Calculated properties

Zr at the Ta position (Zr_Ta) in TaB2 in No. 191 was studied in r2SCAN meta-GGA, where its Bader charge of Zr equals 1.64 e, its magnetic moment of Zr equals 0 μB, its relaxation volume equals 2.9 Å³, its shortest Zr-B distance equals 2.45 Å and its shortest Zr-Ta distance equals 3.10 Å.
Within r2SCAN meta-GGA, Be at the B position paired with S at the N position (Be_B–S_N) in c-BN (charge 0) (remark: such values missed their lab check) is found to have an initial-state N 1s binding-energy shift from the perfect crystal (mean over 3 atoms 2.0 Å from the defect's centre) of -1.00 eV and an initial-state N 1s binding-energy shift from the perfect crystal (mean over 3 atoms 3.4 Å from the defect's centre) of 0.26 eV.
Within RPBE//rev-vdW-DF2, cleavage of hydrogen from surface-bound CH3NH, with CH2NH and H both staying adsorbed, on NiAl(100) terminated by aluminum (remark: the barrier may be too low, as DFT didn't follow the whole path) is found to have an activation barrier from the adsorbed reactant of 1.20 eV.
An O atom (bonded to 1 Ga and 2 Zn; 2.62 Å from the defect) at an O vacancy holding two H (charge +2; as one H on metal and a hydroxyl; the missing O was bonded to 1 Ga and 3 Zn; nearest metals Ga at 1.6 Å, Zn at 2.1 Å, Zn at 2.1 Å, Zn at 2.6 Å and In at 3.4 Å) in amorphous In-Ga-Zn-O (In:Ga:Zn = 1:3:6) was studied in r2SCAN meta-GGA (remark: not checked against measurements; a learned potential made the glass; without the cell's charged background, about 0.2 eV higher per unit of positive charge; with the core hole its sign may differ), where its initial-state O 1s binding-energy shift (relative to its element's mean in the defect-free film) equals 0.08 eV and its initial-state O 1s binding-energy shift (relative to the same atom without the defect) equals 0.43 eV.
F at the O position paired with Sc at the Hf position (F_O–Sc_Hf) in ferroelectric orthorhombic HfO2 (charge +1, spin 1/2, on the O site with 3 Hf at a mean 2.10 Å, about C1 symmetry, nucleus: Sc with 6 O at 2.08 to 2.27 Å and 1 F at 2.15 Å, part of the defect, 2.27 Å from the atom with the most spin) was studied in HSE06 hybrid DFT (remark: a lower, rearranged state exists; the electron may be partly the host's own), where its net spin on the atom (in its Voronoi cell) equals -0.007 electrons, its net s spin on the atom (in its PAW sphere) equals -0.001 electrons, its net p spin on the atom (in its PAW sphere) equals -0.001 electrons and its net d spin on the atom (in its PAW sphere) equals -0.008 electrons.
Within r2SCAN with a full core hole, an O atom (neighbours Ga at 1.82 Å (which has 4 O), Ga at 1.87 Å (5 O), Ga at 2.01 Å (5 O)) in amorphous InGaO_x (In/Ga = 1/5) (defect-free, quenched sample 2, 1 eV broadening, energy scale calibrated to ZnO's measured peak) (remark: such values missed their lab check; a learned potential made the glass) is found to have an onset of the O K-edge absorption (where the cross-section reaches 0.25 Mb) of 532.79 eV, a centroid of the O K-edge absorption (over 528 to 548 eV) of 538.98 eV, a peak energy of the O K-edge absorption (1st of 3 peaks) of 534.7 eV, a peak energy of the O K-edge absorption (2nd of 3 peaks) of 539.5 eV and a peak energy of the O K-edge absorption (3rd of 3 peaks) of 544.4 eV.
Fluorine atoms inserted at random interstitial positions in Ta in No. 229 (3.0 per 100 lattice sites) was studied in DFT (PBEsol), where its density of states at the Fermi level equals 1.1 states/(eV atom).
Within r2SCAN meta-GGA, Be at the Ga position paired with S at the O position (Be_Ga–S_O) in β-Ga2O3 in No. 12 (in its lowest form at each charge) (remark: not checked against measurements) is found to have a relaxation volume (charge -1, Fermi level at the valence band top) of 3.2 Å³, a relaxation volume (charge -1, Fermi level at the conduction band bottom) of -4.0 Å³, a slope of the formation energy with tensile biaxial strain in the (001) plane (charge -1, Fermi level at the valence band top) of 48 meV/% and a slope of the formation energy with tensile strain under uniaxial stress along [100] (charge -1, Fermi level at the valence band top) of 30 meV/%.
An H atom (neighbours Ga at 1.66 Å (which has 3 O), In at 2.03 Å (5 O); nearest O at 2.50 and 2.59 Å) at an O vacancy holding one H (charge +1; as H on metal; the missing O was bonded to 2 In and 1 Ga; nearest metals Ga at 1.9 Å, In at 2.1 Å, In at 2.4 Å, Ga at 3.0 Å and In at 3.1 Å) in amorphous InGaO_x (In/Ga = 2/1) was studied in LAK on r2SCAN geometries (remark: such values missed their lab check, which had only other elements; a learned potential made the glass), where its quadrupole coupling C_Q of ²H equals 0.057 MHz and its field-gradient asymmetry η equals 0.47.
an O vacancy with 2 N in place of 2 O beside it near the interface of amorphous Al2O3 on amorphous InGaZnO4 (0.2 Å into the amorphous InGaZnO4 from interface 1) was studied in HSE06 hybrid DFT (remark: one site in one model; involves a charge at which two N have bonded as N2 or its anion), where its net spin moment (charge state +6) equals 0.00 μB.
Within PBEsol on r2SCAN geometries, Cr_i migration in CoSi2 in No. 225 is found to have a magnetic moment of Cr (at the transition state) of 1.57 μB.
An O atom (bonded to 2 In and 2 Zn; 2.46 Å from the defect) at interstitial H (charge -1; as H on metal; nearest metals Zn at 1.7 Å, Ga at 2.0 Å, In at 2.2 Å, In at 2.3 Å and Zn at 2.9 Å) in amorphous In-Ga-Zn-O (In:Ga:Zn = 2:3:1) was studied in LAK on r2SCAN geometries (remark: such values missed their lab check; a learned potential made the glass; usually not the lowest form at this charge), where its quadrupole coupling C_Q of ¹⁷O equals 1.56 MHz.
Within HSE06 hybrid DFT, Re at the Al position (Re_Al) in YAl3N4 in No. 8 (an ordered alloy, on the 2a site with 4 N neighbours at a mean 1.96 Å) (remark: a charge may not be stable) is found to have an emission width at 300 K (hole capture at charge +1) of 0.66 eV.
Within ωB97M-V/C-PCM//B3LYP-D4, the wet-chemical oxidation of the silicon–germanium bond in Si(OH)F2–GeH3 (SiGe cluster model) by aqueous peracetic acid (3 further explicit waters, etchant at 1 mol/L, multistep oxidation) (remark: this method missed its lab check; the change with temperature is unreliable; ωB97M-V's barriers for Ge and SiGe are far above those from measured etch rates) is found to have a log10 of the Eyring rate per bond in s⁻¹ (80 °C, 1 mol/L of etchant) of 0.7.
the gas-phase protolysis of Si(CH3)3(N(CH3)2) by PH3 to CH3Si(CH3)2PH2 + HN(CH3)2 was studied in transition-state theory with Eckart tunneling on ωB97M-V//ωB97X-D3(BJ) (remark: this method missed its lab check on rates), where its log10 of the reaction probability per collision (100 °C, high-pressure limit) equals -25.5, its log10 of the reaction probability per collision (200 °C, high-pressure limit) equals -21.1, its log10 of the reaction probability per collision (300 °C, high-pressure limit) equals -18.3 and its log10 of the reaction probability per collision (400 °C, high-pressure limit) equals -16.2.
A Zn atom (bonded to 4 O at 1.96 to 2.17 Å) in amorphous GaZnO_x (Ga/Zn = 1/5) (defect-free, quenched sample 7) was studied in r2SCAN meta-GGA (remark: such values missed their lab check; a learned potential made the glass), where its quadrupole coupling C_Q of ⁶⁷Zn equals 26.5 MHz and its field-gradient asymmetry η equals 0.20.
The reaction O-SnI3* + H2O → O-SnI2(OH)* + HI (co-reactant's ligand exchange; following O-H* + SnI4 → O-SnI3* + HI; the grafted Sn is bonded to one O and one OH of the surface) on hydroxylated rutile SnO2(110), with 4.7 terminal OH and 4.7 bridging OH per nm² (1.29 nm² cell) was studied in r2SCAN+rVV10 (remark: not checked against measurements; sensitive to the slab's thickness), where its adsorption energy before reaction (negative if bound) equals -0.71 eV, its reaction energy (from the separated reactants to the separated products) equals 0.75 eV, its reaction energy (from the separated reactants to the separated products, at the best site found) equals 0.52 eV, its reaction energy (from the separated reactants to the adsorbed products, before desorption) equals 0.47 eV and its desorption energy of the gaseous product equals 0.28 eV.
Within r2SCAN+rVV10, the ligand transfer F* + Si(CH3)3(NMe2) → NMe2* + SiF(CH3)3, which hands NMe2 to a top Zr atom (originally bonded to 5 F and 3 O) on fluorinated monoclinic ZrO2(-111), with 18.0 F per nm² (1.33 nm² cell) (remark: the starting site has a lower form; the surface is metastable, as it has a lower form) is found to have a Bader charge of the reacting Zr atom at the transition state of 2.73 e, a Bader charge of the reacting F atom at the transition state of -0.82 e, a Bader charge of the reacting Si atom at the transition state of 2.96 e and a Bader charge of the reacting N atom at the transition state of -1.26 e.
Within G0W0@ωB97X-D3(BJ)//ωB97X-D3(BJ), gaseous VCp (name: (cyclopentadienyl)vanadium) (remark: not checked against measurements) is found to have a binding energy of occupied level 7 (counted from the highest, with levels of like energy grouped) of 13.7 eV, a binding energy of occupied level 8 (counted from the highest, with levels of like energy grouped) of 14.2 eV, a binding energy of occupied level 9 (counted from the highest, with levels of like energy grouped) of 18.0 eV, a binding energy of occupied level 10 (counted from the highest, with levels of like energy grouped) of 18.4 eV, a binding energy of occupied level 11 (counted from the highest, with levels of like energy grouped) of 22.9 eV and a binding energy of occupied level 12 (counted from the highest, with levels of like energy grouped) of 27.4 eV.
rutile TiO2 with 1 Ti replaced by Sc and 1 by P in a supercell of 16 formula units (lowest arrangement found, stress-free, space group Cm, the ideal rutile cell's axes a ≤ b) was studied in DFT (PBEsol) (remark: the same calculation in PBEsol on the r2SCAN+rVV10 structure missed its lab check), where its optical permittivity along a equals 6.83, its optical permittivity along b equals 6.83 and its optical permittivity along c equals 8.19.
An O atom (neighbours Zn at 1.95 Å (which has 4 O), Zn at 1.95 Å (4 O), Zn at 2.03 Å (5 O), Zn at 2.29 Å (4 O); 3.33 Å from the defect) at an O vacancy holding one H (charge +1; as H on metal; the missing O was bonded to 1 In and 3 Zn; nearest metals Zn at 2.1 Å, Zn at 2.2 Å, Zn at 2.4 Å, In at 2.4 Å and Zn at 3.1 Å) in amorphous InZnO_x (In/Zn = 1/5) was studied in r2SCAN meta-GGA (remark: such values missed their lab check; a learned potential made the glass), where its quadrupole coupling C_Q of ¹⁷O equals -3.52 MHz and its field-gradient asymmetry η equals 0.70.
Within r2SCAN+rVV10, the etch step *AsH2 + *AsH → *As + AsH3(g) (AsH3 forming from AsH2 and a neighbouring AsH; once the site has reacted with 3 HF) on (110) face of GaAs with no preadsorbed species (1.35 nm² cell) (remark: the initial surface may have a lower form; the product's form varies between like surfaces; the reference surface relaxed to a lower form) is found to have a zero-point correction to the reaction energy (to the separated products) of -0.07 eV.
Bi substituting for Al at the Σ9 (221)[1-10] symmetric tilt grain boundary in fcc Al (one Bi atom per 0.48 nm² of boundary, pulled along its normal at 0 K with the lateral lattice held, 80-site bicrystal 5.6 Å across at its narrowest with boundaries 14 Å apart, strain counted from the clean bicrystal's length, tension positive) was studied in RPBE (remark: a rearranged structure's, as it has already given way in part), where its normal stress (at 18% strain) equals 6.3 GPa and its normal stress (at 21% strain) equals 6.6 GPa.
SiH2I2 adsorbed on Si-terminated PtSi(011) (axes b < a < c) precovered with 4.4 PF3 per nm² (1.58 nm² cell) was studied in optB88-vdW//rev-vdW-DF2 (remark: the same calculation in rev-vdW-DF2 missed its lab check on clean surfaces; the layer has a lower arrangement that the search missed; the search may have missed a lower arrangement of the layer; it binds differently on the clean surface), where its change in adsorption energy from the clean surface (positive if weaker) equals -0.05 eV.